First-principles data

Within r2SCAN+rVV10, Ca substituting for Mg (13-fold site) in Mg2Ga (space group P-62m) (1 in 18) is found to have an energy of substitution of -0.67 eV.

La_Sc in ScSb₃S₆ (space group #11) (1 out of 4) was studied in vdW-DF (remark: doubtful: it includes the strain energy of another functional's geometry), where its energy of substitution equals -1.20 eV.

Within r2SCAN+D3(BJ), N_P (site 4 of 4) in In₃Al₃P₄As₂ (space group #156) (1 out of 12) (remark: doubtful: it includes the strain energy of another functional's geometry) is found to have an energy of substitution of 0.33 eV.

Si_In (6-fold site) in CaMnIn₄Se₈ (space group #160) (1 out of 8) was studied in r²SCAN, where its energy of substitution equals 1.69 eV.

Fe substituting for Ni (next to 8 Cu and 4 Ni) in RhNi5Cu6 (space group P2/m) (1 in 10) was studied in LDA (remark: doubtful: it includes the strain energy of another functional's geometry), where its energy of substitution equals 0.12 eV.

Within GGA-PBEsol, Pt substituting for Cu in SrCu2O2 (space group I41/amd) (1 in 12) is found to have an energy of substitution of 1.06 eV.

S_N in Ta₄Al₂CN (space group #164) (1 out of 4) was studied in LDA (remark: doubtful: it includes the strain energy of another functional's geometry), where its energy of substitution equals 3.10 eV.

W substituting for V in sulvanite-type Cu3VTe4 (space group P-43m) (1 in 4) was studied in GGA-PBEsol, where its energy of substitution equals 1.80 eV.

Within GGA-PBEsol, Sn_Bi in Pd₉Al₂Bi (space group #123) (1 out of 4) is found to have an energy of substitution of -1.03 eV.

Zr_Nb (site 2 of 2) in Ta₂Nb₃CN₄ (space group #187) (1 out of 12) was studied in r2SCAN+rVV10, where its energy of substitution equals -0.18 eV.

Within HSE, Zr_Sc in Cs₂ScCl₅ (space group #123) (1 out of 4) (remark: doubtful: it includes the strain energy of another functional's geometry) is found to have an energy of substitution of 1.95 eV.

Within r2SCAN+SOC, Li_Zn in ZnSn₂ (space group #225) (1 out of 8) (remark: doubtful) is found to have an energy of substitution of -0.82 eV.

C_B (3-fold site) in Nb₃B₄ (space group #12) (1 out of 20) was studied in HSE, where its energy of substitution equals 2.48 eV.

Within HSE, Nb_Fe (8-fold site) in xifengite (Fe₅Si₃) (1 out of 20) (remark: doubtful: it includes the strain energy of another functional's geometry) is found to have an energy of substitution of 1.08 eV.

Within r²SCAN, Cu_Mn in LMP (space group #63) (1 out of 4) (remark: not the ground state; doubtful: it includes the strain energy of another functional's geometry) is found to have an energy of substitution of 3.11 eV.

Al_Nb in niobia (space group #2) (1 out of 8) was studied in r2SCAN+D3(BJ) (remark: doubtful: it includes the strain energy of another functional's geometry), where its energy of substitution equals 4.09 eV.